First-principles data

We ran r²SCAN+SOC on FeIr2Al3 (space group P4/mmm) and found that its density of states within about 0.2 eV of the Fermi level is 0.328 states/eV per atom, its largest spin moment on one atom is 0.138 μB and its largest orbital moment on one atom, in size is 0.008 μB.